Relaxed structures from a DFT study of the Ga vacancy at the As core of the Frank partial of vacancy type in GaAs (F-43m)

They can include metastable forms and reference structures, such as a clean host or a free molecule. Learned potentials proposed many of the starting structures, and made any amorphous part.

The defect in the dipole's cell (As308Ga307, net moment 1 μB), relaxed in r2SCAN:
615
Lattice="21.3215 -21.2769 -1.8854 20.0624 21.2769 1.9412 0 0 16.0337" pbc="T T T"
Ga 10.262 -3.607 -0.052
As 23.976 -11.884 0.046
Ga 26.298 -11.059 0.022
As 26.295 -8.598 0.029
As 19.377 -8.496 0.048
Ga 21.701 -7.757 0.043
Ga 28.544 -7.634 0.005
As 33.075 -7.472 0.029
Ga 14.811 -7.388 0.039
Ga 7.86 -6.643 0.039
As 21.705 -5.311 0.039
As 28.515 -5.223 0.022
As 14.84 -4.955 0.03
Ga 24.008 -4.55 0.033
Ga 17.186 -4.328 0.049
As 7.901 -4.181 0.027
Ga 30.554 -3.891 0.034
As 35.277 -3.738 0.049
Ga 3.339 -2.972 0.029
As 24.099 -2.115 0.03
Ga 29.541 -1.707 0.035
Ga 26.363 -1.232 0.017
As 3.474 -0.492 0.043
As 37.704 -0.356 0.049
As 19.099 -18.343 0.092
Ga 21.487 -17.584 0.097
As 21.591 -15.12 0.071
Ga 23.955 -14.35 0.056
Ga 16.948 -14.097 0.07
As 17.001 -11.63 0.056
Ga 19.348 -10.948 0.056
Ga 12.432 -10.404 0.07
As 12.444 -7.949 0.077
Ga 35.273 -6.265 0.052
Ga 37.634 -2.851 0.056
As 17.241 -1.908 0.065
Ga 19.557 -1.173 0.056
Ga 12.657 -0.619 0.061
As 12.58 1.723 0.809
Ga 9.578 7.329 1.76
As 9.607 9.883 1.814
Ga 7.438 3.474 1.922
As 7.404 6.074 1.909
As 14.094 7.655 1.94
Ga 11.686 11.308 1.909
Ga 27.508 -14.333 2.002
As 27.501 -11.826 2.019
Ga 22.82 -11.051 2.049
Ga 29.737 -10.71 1.957
As 22.84 -8.591 2.046
As 29.785 -8.226 2.005
Ga 25.153 -7.777 2.033
As 8.956 -7.573 2.049
Ga 31.894 -6.805 2.032
As 25.149 -5.324 2.036
As 11.315 -4.488 2.045
Ga 20.609 -4.458 2.048
Ga 27.409 -4.398 2.021
As 31.89 -4.29 2.035
Ga 13.723 -4.13 2.039
As 4.484 -3.858 2.032
Ga 6.868 -3.197 2.039
Ga 34.052 -2.94 2.046
As 20.691 -2.021 2.047
As 27.721 -1.965 2.027
As 13.708 -1.736 2.014
Ga 22.998 -1.254 2.041
As 7.119 -0.71 2.033
As 34.061 -0.309 2.04
Ga 4.787 0.293 2.025
Ga 31.871 0.989 2.03
As 23.003 1.173 2.04
Ga 25.308 1.948 2.031
As 4.98 2.787 2.012
As 32.155 3.473 2.022
Ga 34.539 4.031 2.022
As 25.306 4.355 2.026
Ga 27.65 4.923 2.021
Ga 20.83 5.303 2.034
As 34.654 6.518 2.009
As 27.731 7.356 2.006
As 20.857 7.741 2.004
Ga 30.108 7.861 2.006
Ga 23.17 8.477 2.003
Ga 16.335 8.583 1.98
As 30.127 10.318 1.996
As 23.191 10.918 1.985
As 16.311 11.026 1.957
Ga 25.53 11.598 1.989
Ga 18.615 11.864 1.968
As 25.559 14.043 1.976
As 18.634 14.319 1.957
Ga 20.972 15.098 1.966
As 21.032 17.556 1.958
As 22.681 -18.412 2.102
Ga 17.934 -17.487 2.094
As 25.147 -15.164 2.056
As 18.065 -15.006 2.077
Ga 20.43 -14.278 2.073
As 20.481 -11.812 2.061
As 13.549 -11.337 2.064
Ga 15.901 -10.717 2.063
As 15.923 -8.267 2.055
Ga 18.269 -7.624 2.055
Ga 11.305 -6.968 2.052
As 18.294 -5.186 2.053
Ga 16.081 -1.08 2.056
Ga 38.944 0.454 2.052
As 16.273 1.313 2.059
Ga 18.538 2.1 2.054
As 18.54 4.528 2.056
Ga 13.885 5.261 2.201
As 11.456 4.85 2.636
As 12.763 1.514 3.308
As 10.88 6.935 3.778
Ga 12.926 8.309 3.932
As 12.901 10.73 3.936
As 15.149 14.255 3.947
As 17.497 17.598 3.949
Ga 26.296 -11.063 4.026
As 26.292 -8.6 4.033
As 12.448 -7.94 4.033
Ga 28.531 -7.617 4.001
As 33.071 -7.47 4.046
As 28.508 -5.212 4.02
Ga 24.012 -4.553 4.044
Ga 30.552 -3.889 4.031
Ga 3.342 -2.969 4.028
As 17.254 -1.908 4.039
Ga 29.538 -1.707 4.013
Ga 19.568 -1.17 4.042
Ga 26.365 -1.239 4.045
Ga 12.686 -0.799 4.037
As 3.481 -0.488 4.005
Ga 1.151 0.393 3.999
As 30.53 0.492 4.038
Ga 35.354 0.515 4.035
Ga 21.882 2.017 4.043
Ga 15.073 2.124 3.98
As 35.614 3.048 4.031
Ga 3.76 3.633 3.984
As 28.735 4.112 4.046
As 21.922 4.451 4.043
Ga 31.122 4.476 4.038
Ga 24.229 5.189 4.047
As 31.214 6.934 4.016
Ga 33.578 7.48 4.016
As 24.282 7.618 4.006
As 17.447 7.778 3.999
Ga 26.62 8.272 3.989
Ga 19.743 8.584 4.007
As 26.646 10.704 3.986
As 19.75 11.03 3.98
Ga 29.019 11.246 3.997
Ga 15.138 11.782 3.958
Ga 22.076 11.789 3.986
As 22.112 14.243 3.973
Ga 24.464 14.953 3.982
Ga 17.466 15.13 3.958
Ga 19.864 18.396 3.958
As 19.958 20.872 3.95
As 19.106 -18.341 4.1
Ga 21.497 -17.585 4.104
As 21.593 -15.121 4.078
Ga 23.958 -14.352 4.063
Ga 16.947 -14.101 4.08
As 23.975 -11.886 4.052
As 17.001 -11.633 4.071
Ga 19.349 -10.948 4.067
Ga 12.438 -10.393 4.053
As 19.378 -8.496 4.063
Ga 21.703 -7.758 4.053
Ga 14.814 -7.379 4.066
Ga 7.858 -6.647 4.057
Ga 35.271 -6.264 4.06
As 21.708 -5.311 4.055
As 14.842 -4.945 4.06
Ga 17.19 -4.328 4.058
As 7.894 -4.18 4.062
Ga 10.262 -3.656 4.149
As 35.275 -3.737 4.05
Ga 37.633 -2.851 4.063
As 24.099 -2.118 4.051
As 37.702 -0.354 4.054
Ga 8.219 0.09 4.13
As 26.395 1.143 4.051
As 19.588 1.261 4.072
As 8.569 2.576 4.054
As 15.176 4.511 4.104
Ga 17.442 5.346 4.064
Ga 11.053 3.059 4.233
As 10.337 -1.232 4.765
Ga 28.61 1.821 4.802
Ga 9.549 7.349 5.837
As 7.359 6.135 5.909
As 9.596 9.881 5.85
Ga 11.686 11.311 5.936
As 27.492 -11.813 6.035
Ga 29.705 -10.653 5.956
As 29.771 -8.182 6.003
Ga 25.158 -7.779 6.042
Ga 31.887 -6.776 6.037
As 25.155 -5.326 6.046
Ga 27.416 -4.403 6.034
As 31.883 -4.265 6.042
As 4.463 -3.855 6.039
As 27.745 -1.97 6.039
As 13.865 -1.584 6.025
As 34.122 -0.336 6.048
Ga 4.657 0.33 6.027
Ga 31.929 0.869 6.039
Ga 25.218 1.906 6.046
As 4.956 2.812 6.002
As 32.151 3.409 6.03
Ga 7.385 3.584 6.015
Ga 34.524 4.022 6.033
As 25.342 4.336 6.036
Ga 27.672 5.056 6.029
As 34.652 6.511 6.023
As 14.003 7.504 5.963
As 27.717 7.453 6.013
As 20.87 7.736 6.005
Ga 30.112 7.88 6.014
Ga 16.263 8.508 5.997
Ga 23.181 8.48 6.007
As 30.135 10.332 6.004
As 23.194 10.919 5.992
As 16.283 10.973 5.967
Ga 25.538 11.58 5.997
Ga 18.594 11.839 5.979
As 25.561 14.031 5.988
As 18.623 14.301 5.966
Ga 20.966 15.09 5.973
As 21.032 17.552 5.963
As 22.692 -18.407 6.115
Ga 17.932 -17.487 6.098
As 25.142 -15.155 6.077
As 18.066 -15.006 6.085
Ga 20.43 -14.277 6.081
Ga 27.498 -14.322 6.053
As 20.484 -11.812 6.07
As 13.54 -11.312 6.073
Ga 22.823 -11.05 6.059
Ga 15.898 -10.716 6.077
As 22.845 -8.591 6.056
As 15.918 -8.266 6.075
As 8.974 -7.58 6.058
Ga 18.265 -7.619 6.068
Ga 11.357 -7.094 6.064
As 18.282 -5.181 6.071
As 11.405 -4.667 6.062
Ga 20.599 -4.458 6.06
Ga 13.743 -4.027 6.056
Ga 6.829 -3.176 6.06
Ga 34.065 -2.948 6.053
As 20.652 -2.022 6.067
Ga 22.967 -1.262 6.054
Ga 16.212 -1.037 6.057
As 6.915 -0.647 6.082
Ga 38.953 0.454 6.059
As 22.936 1.166 6.06
As 16.116 1.369 6.068
Ga 18.436 2.114 6.056
As 18.524 4.54 6.084
Ga 13.999 5.051 6.15
Ga 20.823 5.295 6.051
As 12.046 3.483 6.5
As 10.36 -1.202 7.291
Ga 28.612 1.825 7.275
Ga 12.679 -0.554 7.903
As 10.714 6.862 7.884
As 12.88 10.66 7.942
Ga 26.294 -11.056 8.049
As 26.294 -8.596 8.048
Ga 28.538 -7.622 8.027
As 33.067 -7.45 8.045
As 28.511 -5.214 8.039
As 7.908 -4.171 8.045
Ga 10.27 -3.624 7.964
Ga 3.351 -2.957 8.046
Ga 26.366 -1.236 8.035
Ga 8.322 0.194 7.964
Ga 1.155 0.397 8.034
As 30.53 0.494 8.039
As 26.4 1.145 8.035
As 35.614 3.046 8.036
Ga 3.776 3.645 8.009
As 28.736 4.12 8.016
Ga 31.125 4.478 8.019
Ga 24.227 5.186 8.024
As 31.216 6.937 8.017
Ga 33.575 7.497 8.021
As 24.28 7.616 8.016
As 17.472 7.798 7.996
Ga 12.853 8.199 7.961
Ga 26.619 8.269 8.034
Ga 19.766 8.594 7.999
As 26.644 10.701 8.012
As 19.759 11.037 7.985
Ga 29.016 11.243 8.008
Ga 15.116 11.757 7.962
Ga 22.083 11.794 7.992
As 15.14 14.242 7.953
As 22.113 14.246 7.981
Ga 24.462 14.954 7.986
Ga 17.461 15.126 7.965
As 17.498 17.598 7.956
Ga 19.872 18.4 7.965
As 19.983 20.878 7.958
As 19.099 -18.342 8.104
Ga 21.485 -17.581 8.107
As 21.588 -15.118 8.087
Ga 23.949 -14.345 8.082
Ga 16.951 -14.098 8.089
As 23.973 -11.882 8.064
As 17.005 -11.63 8.08
Ga 19.352 -10.947 8.075
Ga 12.435 -10.397 8.089
As 19.38 -8.495 8.07
As 12.445 -7.939 8.098
Ga 21.705 -7.758 8.062
Ga 14.804 -7.351 8.074
Ga 7.867 -6.642 8.056
Ga 35.271 -6.258 8.067
As 21.709 -5.311 8.062
As 14.823 -4.903 8.076
Ga 24.013 -4.553 8.051
Ga 17.178 -4.306 8.074
Ga 30.552 -3.886 8.05
As 35.275 -3.733 8.064
Ga 37.633 -2.85 8.07
As 24.1 -2.117 8.052
As 17.22 -1.883 8.103
Ga 29.539 -1.704 8.055
Ga 19.543 -1.162 8.082
As 3.492 -0.473 8.059
As 37.702 -0.354 8.063
Ga 35.355 0.514 8.06
As 19.543 1.269 8.07
Ga 21.85 2.016 8.067
Ga 15.057 2.142 8.146
As 8.553 2.821 8.085
As 21.919 4.45 8.057
Ga 17.437 5.377 8.104
As 15.172 4.54 8.195
As 12.654 1.856 8.342
Ga 10.627 4.388 8.298
Ga 9.466 7.591 9.821
As 9.527 10.043 9.889
Ga 11.684 11.341 9.928
Ga 29.687 -10.635 10.04
As 29.765 -8.17 10.049
Ga 27.411 -4.397 10.044
As 4.504 -3.836 10.047
As 27.726 -1.965 10.048
As 13.614 -1.525 10.044
Ga 4.808 0.314 10.04
Ga 31.872 0.99 10.046
Ga 25.297 1.947 10.05
As 4.963 2.816 10.042
As 32.156 3.474 10.038
Ga 34.54 4.032 10.039
As 25.304 4.355 10.046
Ga 27.649 4.925 10.04
As 7.365 6.186 9.97
As 34.656 6.519 10.026
As 27.732 7.358 10.023
As 14.114 7.652 9.958
As 20.865 7.743 10.013
Ga 30.11 7.862 10.024
Ga 23.177 8.479 10.016
Ga 16.357 8.592 9.995
As 30.131 10.32 10.013
As 23.197 10.922 10
As 16.315 11.032 9.972
Ga 25.536 11.603 10.005
Ga 18.622 11.87 9.986
As 25.565 14.05 9.992
As 18.638 14.325 9.973
Ga 20.979 15.105 9.983
As 21.041 17.564 9.974
As 22.661 -18.411 10.116
Ga 17.935 -17.49 10.109
As 25.127 -15.158 10.09
As 18.066 -15.01 10.094
Ga 20.43 -14.28 10.094
Ga 27.48 -14.315 10.089
As 20.483 -11.815 10.079
As 27.48 -11.807 10.063
As 13.55 -11.332 10.081
Ga 22.821 -11.052 10.072
Ga 15.9 -10.705 10.081
As 22.843 -8.592 10.065
As 15.92 -8.249 10.076
Ga 25.155 -7.777 10.055
As 8.966 -7.564 10.065
Ga 18.269 -7.612 10.073
Ga 11.313 -6.945 10.071
Ga 31.892 -6.785 10.056
As 25.152 -5.325 10.055
As 18.286 -5.173 10.074
As 11.314 -4.455 10.074
Ga 20.604 -4.451 10.067
As 31.887 -4.275 10.055
Ga 13.695 -3.967 10.054
Ga 6.893 -3.163 10.052
Ga 34.052 -2.934 10.063
As 20.677 -2.013 10.071
Ga 22.989 -1.253 10.06
Ga 16.035 -1.032 10.087
As 7.174 -0.646 10.05
As 34.063 -0.307 10.056
Ga 38.942 0.455 10.064
As 22.987 1.175 10.062
As 16.169 1.36 10.143
Ga 18.464 2.107 10.091
Ga 7.37 3.609 10.097
As 18.529 4.537 10.103
Ga 20.826 5.304 10.064
Ga 13.984 5.263 10.21
As 11.562 4.752 10.678
As 10.87 6.939 11.682
As 12.603 1.714 11.827
Ga 12.935 8.314 11.936
As 12.899 10.738 11.938
As 12.446 -7.928 12.05
Ga 28.521 -7.6 12.049
Ga 3.346 -2.964 12.041
Ga 29.541 -1.704 12.039
As 3.479 -0.484 12.007
Ga 1.147 0.393 12.006
As 35.615 3.047 12.047
Ga 3.727 3.64 12.021
As 31.216 6.936 12.033
Ga 33.58 7.483 12.033
As 24.282 7.62 12.023
As 17.474 7.797 12.011
Ga 26.621 8.275 12.007
Ga 19.766 8.593 12.016
As 26.65 10.709 12.003
As 19.763 11.041 11.995
Ga 29.025 11.252 12.013
Ga 15.141 11.788 11.971
Ga 22.087 11.8 12.001
As 15.15 14.261 11.96
As 22.125 14.256 11.989
Ga 24.478 14.969 11.998
Ga 17.469 15.135 11.973
As 17.498 17.602 11.963
Ga 19.866 18.4 11.972
As 19.957 20.876 11.96
As 19.101 -18.344 12.118
Ga 21.489 -17.588 12.127
As 21.587 -15.124 12.102
Ga 23.949 -14.355 12.1
Ga 16.947 -14.103 12.095
As 23.968 -11.887 12.079
As 17.002 -11.635 12.082
Ga 26.285 -11.055 12.067
Ga 19.349 -10.948 12.082
Ga 12.441 -10.385 12.069
As 26.287 -8.593 12.062
As 19.379 -8.496 12.075
Ga 21.704 -7.758 12.069
As 33.073 -7.465 12.058
Ga 14.801 -7.33 12.069
Ga 7.857 -6.648 12.069
Ga 35.273 -6.261 12.075
As 21.709 -5.311 12.068
As 28.503 -5.199 12.055
As 14.814 -4.879 12.06
Ga 24.012 -4.552 12.061
Ga 17.173 -4.305 12.075
As 7.889 -4.182 12.072
Ga 30.554 -3.886 12.059
As 35.276 -3.735 12.065
Ga 37.634 -2.849 12.079
As 24.1 -2.117 12.064
As 17.216 -1.883 12.062
Ga 19.538 -1.158 12.061
Ga 26.366 -1.237 12.061
As 37.703 -0.353 12.069
As 30.534 0.493 12.055
Ga 35.356 0.515 12.052
As 26.4 1.144 12.062
As 19.545 1.273 12.1
Ga 21.851 2.018 12.062
Ga 14.967 2.165 12.12
As 8.54 2.64 12.137
As 28.738 4.114 12.062
As 21.917 4.452 12.069
Ga 31.126 4.478 12.055
Ga 24.225 5.19 12.066
Ga 17.409 5.367 12.106
Ga 10.25 -3.642 12.186
Ga 12.624 -0.655 12.185
Ga 8.245 0.126 12.185
As 15.129 4.55 12.202
Ga 10.946 3.361 12.654
As 10.311 -1.237 12.845
Ga 28.614 1.823 12.815
Ga 9.572 7.305 13.799
As 7.376 6.082 13.94
As 9.604 9.863 13.855
Ga 11.682 11.314 13.94
Ga 29.73 -10.695 13.984
As 29.782 -8.213 14.026
Ga 4.633 0.314 14.042
As 4.901 2.794 14.02
As 32.154 3.409 14.047
Ga 27.676 5.059 14.044
As 34.652 6.511 14.04
As 27.718 7.456 14.031
As 14.103 7.629 13.952
As 20.867 7.737 14.026
Ga 30.113 7.884 14.031
Ga 23.179 8.479 14.026
Ga 16.338 8.579 14.008
As 30.138 10.337 14.021
As 23.193 10.919 14.008
As 16.314 11.024 13.981
Ga 25.537 11.58 14.013
Ga 18.618 11.866 13.995
As 25.56 14.031 14.005
As 18.636 14.322 13.981
Ga 20.976 15.101 13.989
As 21.037 17.56 13.977
As 22.678 -18.413 14.138
Ga 17.931 -17.489 14.118
As 25.157 -15.168 14.096
As 18.062 -15.009 14.103
Ga 20.425 -14.279 14.101
Ga 27.529 -14.34 14.064
As 20.48 -11.814 14.088
As 27.501 -11.827 14.054
As 13.538 -11.312 14.086
Ga 22.817 -11.049 14.08
Ga 15.896 -10.715 14.08
As 22.841 -8.59 14.074
As 15.916 -8.264 14.064
Ga 25.151 -7.773 14.065
As 8.97 -7.579 14.074
Ga 18.263 -7.621 14.076
Ga 11.353 -7.091 14.083
Ga 31.891 -6.791 14.058
As 25.152 -5.321 14.065
As 18.281 -5.184 14.072
As 11.398 -4.666 14.088
Ga 20.597 -4.458 14.069
Ga 27.412 -4.392 14.062
As 31.888 -4.276 14.063
Ga 13.728 -4.003 14.088
As 4.448 -3.871 14.055
Ga 6.81 -3.198 14.067
Ga 34.067 -2.953 14.072
As 20.65 -2.023 14.068
As 27.745 -1.963 14.061
As 13.823 -1.558 14.125
Ga 22.966 -1.262 14.064
Ga 16.172 -1.027 14.093
As 6.87 -0.694 14.064
As 34.124 -0.339 14.065
Ga 38.953 0.452 14.075
Ga 31.933 0.869 14.056
As 22.941 1.165 14.061
Ga 25.222 1.909 14.054
Ga 18.399 2.12 14.103
Ga 7.331 3.482 14.141
Ga 34.526 4.021 14.05
As 25.346 4.338 14.05
As 18.5 4.545 14.115
Ga 20.806 5.296 14.073
As 16.073 1.379 14.162
Ga 13.876 5.224 14.191
As 11.648 4.411 14.91
Ga 28.615 1.824 15.288
As 10.311 -1.183 15.369
As 10.916 6.738 15.726
Ga 12.91 8.257 15.931
As 12.895 10.698 15.946
Ga 8.165 0.203 15.971
As 26.401 1.148 16.047
As 8.66 2.628 16.022
Ga 3.761 3.626 16.038
As 28.738 4.118 16.031
Ga 31.126 4.478 16.035
Ga 24.231 5.188 16.037
As 31.215 6.937 16.033
Ga 33.575 7.497 16.037
As 24.278 7.618 16.035
As 17.462 7.783 16.022
Ga 19.753 8.582 16.024
As 26.642 10.701 16.029
As 19.754 11.029 16.003
Ga 29.014 11.244 16.024
Ga 15.131 11.776 15.977
Ga 22.077 11.786 16.01
As 22.105 14.238 15.997
As 15.147 14.255 15.969
Ga 24.452 14.944 16.003
Ga 17.467 15.134 15.982
As 17.5 17.603 15.972
Ga 19.873 18.402 15.981
As 19.984 20.878 15.972
Ga 1.149 0.391 16.053
As 30.531 0.492 16.054
Ga 35.355 0.512 16.078
As 19.58 1.258 16.067
Ga 21.875 2.015 16.072
As 35.614 3.044 16.055
As 21.926 4.449 16.065
Ga 17.359 5.349 16.123
Ga 26.617 8.269 16.052
Ga 14.946 2.118 16.239
As 15.074 4.533 16.205
